Simulation summary

Sc2Zr3Co2 (C2/m), under an applied pressure of 3 GPa | N12 | calculated E_gap: 0.00 eV
HfZrTi2N4 (R3m), at 3 GPa | DFT-r2SCAN | N(E) within ~0.2 eV of E_F: 0.332 states/eV per atom
Cs2SnF2I4 (I4/mmm) | DFT-r2SCAN | formation enthalpy: -1.75 eV/atom
Ba4Mg4AsP3O2 (Amm2), -3% biaxial strain in the (010) plane | DFT-HSE06 | unit cell dimension a: 5.967 angstrom | cell length b: 6.173 angstrom | length of lattice vector c: 16.23 angstrom | crystallographic density D_x: 4.701 g/cc | average nearest-neighbour interatomic distance: 2.497 angstrom | min. O–1NN distance: 2.146 angstrom
Ta4Ni (I4/m) | DFT-PBEsol | frequency of the lowest Γ-point optical mode (negative values denote imaginary frequencies): 104.5 cm-1
Cs4Ag2PAs (Amm2), +1.6% (100) biaxial strain, out-of-plane dimension fixed | DFT-PBEsol | hole effective mass (harmonic mean over directions): 1.026 m₀ | energy relative to the unstrained structure: 2.236 meV per atom | mean in-plane stress σ_∥ (positive = tensile): 0.678 GPa
Nb8Fe (Fmmm) | DFT (LDA) | N(E) within ~0.2 eV of E_F: 1.011 states/eV per atom
In3AlN3As (Pm), (100) in-plane biaxial strain of -2.4% | DFT-PBEsol (remark: doubtful: the k-mesh, or the interpolation on it, may be too coarse) | mean in-plane stress σ_∥ (positive = tensile): -5.507 GPa